Calculated properties

r²SCAN run on Ir24Si11Zn13 (space group No. 164) finished: theoretical density = 15.23 g/cm³, ΔE vs. competing phases = 67 meV per atom, cohesive energy = 5.48 eV atom⁻¹, DOS at the Fermi level = 0.20 per eV per atom